Simulation summary

Al in Fm-3m, r2SCAN structure
functional: GGA-PBEsol
average carrier speed at the Fermi level: 15.9 ×10⁵ m/s

aqueous-phase scission of the germanium–oxygen bond in GeCl2(OH)-OGeH3 (a molecular model for GeO2) by the HF2⁻ ion, 3 extra explicit H2O, [etchant] = 1 M, associative pathway
functional: PBE0-D3(BJ)/SMD//B3LYP-D4
remark: this method missed its lab check
product-complex free energy at 25 °C, referenced to the free reactants: 2.6 kJ mol⁻¹

Cu(111) (clean surface), reaction Ru(EtCp)2 → C14H17Ru* + H* (by C-H scission; Ru(EtCp)2 = bis(ethylcyclopentadienyl)ruthenium), A = 0.88 nm² per cell
functional: rev-vdW-DF2//r2SCAN+rVV10
remark: r2SCAN+rVV10 missed its lab check on barriers; crowded by its periodic images
surface reaction barrier starting from the adsorbed state: 1.22 eV
apparent activation energy relative to the separated reactants: 0.34 eV

one W atom on free-standing monolayer 1H-TaS2 with one S vacancy in the upper face, at the transition state for passing through
functional: rev-vdW-DF2
height relative to the layer mid-plane (negative below): -0.90 angstrom
Bader charge of W: 0.88 e
Hirshfeld atomic spin moment, W: 0.00 Bohr magnetons
total magnetization: 0 Bohr magnetons
shortest tungsten–sulfur distance: 2.35 angstrom
shortest tungsten–tantalum distance: 2.67 angstrom

4H-carborundum in P63mc, Zn substituting for Si, energetically preferred configuration in each charge state
functional: HSE06 hybrid DFT
remark: the spin is unsure; not checked against measurements
minimum principal component of the elastic dipole tensor for q = 0 (positive = expansive): 4.6 eV
median of the three elastic dipole tensor eigenvalues for the defect with charge 0 (positive when the crystal tends to expand): 4.6 eV
highest principal component of the elastic dipole tensor, P_max (charge state 0, positive for expansion of the host): 13.0 eV

single Cl-for-O substitution in an amorphous oxide with cation composition In:Ga:Zn = 2:2:1, O site originally coordinated by three In (2.12, 2.19, 2.25 Å) and one Zn (2.13 Å)
functional: HSE06 hybrid DFT
remark: a learned potential made the glass; not checked against measurements; one site in one model; includes a lasting rearrangement of the glass
(+/−) level's depth below the conduction band minimum: -1.07 eV

wurtzite-structure GaN with 4.17% of its cation sites occupied by Gd, zero stress, single Ga46Gd2N48 SQS, homogeneous polarization switching via the nonpolar h-BN-like phase
functional: DFT-LDA
remark: not checked against measurements
activation barrier for ferroelectric switching: 451.7 meV per formula unit
energy difference between the reversed and initial states at fixed dopant positions: 0.0 meV per formula unit

the gas-phase reaction LaCp3(PH3) → LaCp3 + PH3
functional: ωB97M-V//PBE0-D3(BJ)
remark: not checked against measurements
reaction enthalpy for bond cleavage at 298 K: 47.6 kJ mol⁻¹
Gibbs free energy of reaction at 298 K and 1 bar: 6 kJ mol⁻¹
Gibbs free energy of reaction at 500 K and 1 bar: -23 kJ mol⁻¹
Gibbs free energy of reaction at 700 K and 1 bar: -52 kJ mol⁻¹

0.5 ML O(3-fold hollow)/Mo(110)-(2×1), C atom (bonded to O and Ru) of intact adsorbed tricarbonyl(2,3-dimethylbutadiene)ruthenium, coverage = 0.89/nm2
functional: PBEsol ΔSCF on r2SCAN+rVV10 geometries
remark: its lab check passed, but had no case like this; at best metastable, as a reacted form is lower
binding energy E_b of the carbon 1s level with respect to the Fermi energy after calibration to one experimental line: 286.55 eV

*SiClN(C(CH3)(NCH3))(CH3) → *SiN(C(CH3)(NCH3))(CH3) + *Cl on δ-Ni2Si(100) (Ni-term., b < a < c)
functional: optB88-vdW//rev-vdW-DF2
remark: the same calculation in rev-vdW-DF2 missed its lab check; the surface itself rearranges
activation energy (E_a) relative to the adsorbed reactant state: 0.23 eV

gaseous MoCpH(CO)3, name: tricarbonyl(cyclopentadienyl)hydridomolybdenum
functional: ωB97X-D3(BJ)
Hirshfeld charge q(Mo): 0.30 e
total Hirshfeld charge of the cyclopentadienyl group: 0.01 e
Hirshfeld charge of the lone H atom attached to the central Mo atom: -0.06 e
lowest net charge of one carbonyl ligand from Hirshfeld population analysis: -0.09 e
highest net charge on an individual carbonyl ligand from Hirshfeld population analysis: -0.08 e

molybdenum cluster (n = 5) on a bare alpha-phase Al2O3(0001) substrate, most stable cluster geometry obtained, surface reaction not included
functional: rev-vdW-DF2
remark: the same calculation in r2SCAN+rVV10 missed its lab check; the program warned about an electronic state
per-atom dissociation energy of the supported cluster into isolated adatoms: 2.81 eV
reaction energy for cluster(N) → cluster(N−1) + isolated adatom, all adsorbed: 3.59 eV
E_form per atom (vs. bulk metal): 2.37 eV
average binding energy per atom of the supported cluster, free-atom reference (positive = bound): 4.39 eV
ΔE of fission into supported clusters of size 3 and 2: 3.17 eV